Relaxed structures from a DFT study of the etch step (*C)3Si• + F2(g) → (*C)3SiF + F(g) (the dangling bond taking F from F2) on 4H-SiC(0001), with one H on each top Si atom

They can include metastable forms, forms that only their symmetry keeps from distorting, and reference structures, such as a clean host or a free molecule. Many lattices were held, and may come from another functional. Learned potentials proposed many of the starting structures, and made any amorphous part.

A slab (48 C, 2 F, 23 H and 48 Si atoms, net moment 1 μB), relaxed in r2SCAN+rVV10 with the first 36 atoms held:
121
Lattice="10.6518 0 0 -5.3259 9.2248 0 0 0 27.5" pbc="T T F"
H 0 0 6
H 5.326 0 6
H 2.663 1.537 6
H 7.989 1.537 6
H 0 3.075 6
H 5.326 3.075 6
H -2.663 4.612 6
H 2.663 4.612 6
H 0 6.15 6
H 5.326 6.15 6
H -2.663 7.687 6
H 2.663 7.687 6
C 0 0 7.098
C 5.326 0 7.098
C 2.663 1.537 7.098
C 7.989 1.537 7.098
C 0 3.075 7.098
C 5.326 3.075 7.098
C -2.663 4.612 7.098
C 2.663 4.612 7.098
C 0 6.15 7.098
C 5.326 6.15 7.098
C -2.663 7.687 7.098
C 2.663 7.687 7.098
Si 3.551 0 7.729
Si 8.877 0 7.729
Si 0.888 1.537 7.729
Si 6.214 1.537 7.729
Si -1.775 3.075 7.729
Si 3.551 3.075 7.729
Si 0.888 4.612 7.729
Si 6.213 4.612 7.729
Si -1.775 6.15 7.729
Si 3.551 6.15 7.729
Si -4.438 7.687 7.729
Si 0.888 7.687 7.729
C 3.551 0 9.615
C 8.877 0 9.615
C 0.888 1.538 9.616
C 6.214 1.537 9.616
C -1.776 3.075 9.616
C 3.551 3.075 9.615
C 0.888 4.612 9.615
C 6.213 4.612 9.616
C -1.776 6.15 9.616
C 3.551 6.15 9.615
C -4.438 7.688 9.616
C 0.888 7.687 9.616
Si 0 0 10.245
Si 5.326 0 10.245
Si 2.663 1.537 10.243
Si 7.989 1.537 10.244
Si 0 3.075 10.243
Si 5.326 3.074 10.243
Si -2.663 4.612 10.244
Si 2.663 4.612 10.241
Si 0 6.15 10.243
Si 5.326 6.151 10.243
Si -2.663 7.688 10.244
Si 2.663 7.688 10.243
C 0 0.001 12.127
C 2.663 1.536 12.125
C 7.988 1.537 12.127
C -0.001 3.075 12.126
C 5.326 3.073 12.125
C -2.664 4.612 12.128
C 2.663 4.612 12.124
C -0.002 6.149 12.126
C 5.326 6.151 12.125
C -2.664 7.687 12.127
C 2.663 7.688 12.125
C -0.001 9.224 12.127
Si 1.775 0 12.762
Si 7.101 0 12.762
Si 4.438 1.536 12.762
Si 9.763 1.537 12.763
Si 1.774 3.072 12.753
Si 7.1 3.073 12.76
Si -0.887 4.612 12.76
Si 4.44 4.612 12.754
Si -3.551 6.151 12.76
Si 1.774 6.152 12.753
Si -0.888 7.688 12.763
Si 4.438 7.688 12.762
C 1.77 3.067 14.649
C 4.445 4.612 14.649
C 1.77 6.156 14.648
C 7.101 0.001 14.652
C 4.438 1.537 14.651
C 9.763 1.537 14.654
C 7.103 3.078 14.654
C -0.892 4.612 14.656
C -3.549 6.147 14.654
C -0.888 7.688 14.654
C 4.438 7.687 14.652
C -3.551 9.223 14.653
Si 2.661 4.612 15.216
Si 7.987 4.612 15.233
Si 0 -0.001 15.274
Si 5.326 0 15.274
Si 2.665 1.533 15.274
Si 7.989 1.536 15.276
Si -0.004 3.072 15.278
Si 5.325 3.072 15.279
Si -0.004 6.152 15.278
Si 5.326 6.153 15.28
Si -2.663 7.688 15.276
Si 2.664 7.691 15.275
H 5.326 0.004 16.763
H 2.661 1.542 16.763
H 7.985 1.532 16.763
H 0.012 3.07 16.765
H 5.317 3.072 16.764
F -2.662 4.612 16.836
H 0.014 6.154 16.765
H 5.319 6.153 16.764
H -2.668 7.691 16.764
H 2.659 7.682 16.763
H 5.325 9.223 16.763
H 2.951 4.667 17.62
F 3.282 4.749 18.496

A slab (48 C, 2 F, 23 H and 48 Si atoms, net moment 1 μB), relaxed in r2SCAN+rVV10 with the first 36 atoms held:
121
Lattice="10.6518 0 0 -5.3259 9.2248 0 0 0 27.5" pbc="T T F"
H 0 0 6
H 5.326 0 6
H 2.663 1.537 6
H 7.989 1.537 6
H 0 3.075 6
H 5.326 3.075 6
H -2.663 4.612 6
H 2.663 4.612 6
H 0 6.15 6
H 5.326 6.15 6
H -2.663 7.687 6
H 2.663 7.687 6
C 0 0 7.098
C 5.326 0 7.098
C 2.663 1.537 7.098
C 7.989 1.537 7.098
C 0 3.075 7.098
C 5.326 3.075 7.098
C -2.663 4.612 7.098
C 2.663 4.612 7.098
C 0 6.15 7.098
C 5.326 6.15 7.098
C -2.663 7.687 7.098
C 2.663 7.687 7.098
Si 3.551 0 7.729
Si 8.877 0 7.729
Si 0.888 1.537 7.729
Si 6.214 1.537 7.729
Si -1.775 3.075 7.729
Si 3.551 3.075 7.729
Si 0.888 4.612 7.729
Si 6.213 4.612 7.729
Si -1.775 6.15 7.729
Si 3.551 6.15 7.729
Si -4.438 7.687 7.729
Si 0.888 7.687 7.729
C 3.55 0 9.615
C 8.876 0 9.616
C 0.887 1.537 9.616
C 6.213 1.537 9.616
C -1.776 3.074 9.616
C 3.55 3.075 9.616
C 0.887 4.612 9.616
C 6.213 4.612 9.616
C -1.776 6.149 9.616
C 3.55 6.15 9.616
C -4.439 7.687 9.616
C 0.887 7.687 9.616
Si 5.325 0 10.243
Si 10.65 0 10.243
Si 2.663 1.538 10.243
Si 7.988 1.537 10.244
Si -0.001 3.075 10.244
Si 5.325 3.074 10.244
Si -2.663 4.611 10.243
Si 2.662 4.612 10.245
Si 0 6.149 10.243
Si 5.324 6.15 10.243
Si -2.664 7.687 10.241
Si 2.662 7.687 10.244
C 5.325 0.001 12.126
C 10.649 0 12.126
C 2.663 1.538 12.126
C 7.988 1.537 12.127
C -0.001 3.075 12.128
C 5.325 3.074 12.128
C 2.662 4.612 12.127
C 7.989 4.611 12.127
C 0 6.149 12.126
C 5.323 6.15 12.126
C -2.664 7.687 12.125
C 2.662 7.687 12.127
Si 1.773 0.002 12.754
Si 7.101 -0.001 12.763
Si 4.437 1.537 12.763
Si 9.763 1.538 12.763
Si 1.775 3.075 12.763
Si 7.099 3.072 12.761
Si -0.887 4.612 12.76
Si 4.437 4.611 12.763
Si 1.775 6.149 12.763
Si 7.097 6.149 12.752
Si -0.886 7.687 12.755
Si 4.436 7.688 12.762
C 1.77 0.006 14.65
C 7.101 0.001 14.652
C -0.888 1.537 14.654
C 4.438 1.538 14.653
C 1.774 3.075 14.653
C 7.102 3.077 14.656
C -0.892 4.613 14.655
C 4.436 4.612 14.654
C 1.774 6.15 14.652
C 7.097 6.139 14.651
C -0.881 7.688 14.651
C 4.438 7.687 14.653
Si 7.989 4.608 15.233
Si -2.663 7.688 15.219
Si 5.328 0.005 15.28
Si 10.648 0 15.277
Si 2.664 1.541 15.278
Si 7.989 1.535 15.276
Si 0 3.073 15.277
Si 5.322 3.075 15.277
Si 2.661 4.612 15.274
Si 0.002 6.15 15.279
Si 5.318 6.149 15.278
Si 2.661 7.688 15.273
H 0.005 0.001 16.765
H 2.659 1.534 16.765
H 7.987 1.529 16.764
H 0.005 3.077 16.764
H 5.317 3.07 16.764
H 2.66 4.614 16.763
F 7.982 4.619 16.836
H 0.008 6.158 16.765
H 5.32 6.151 16.764
H 2.661 7.687 16.762
H 0.004 9.223 16.766
H -2.439 7.859 17.604
F -2.144 8.12 18.458
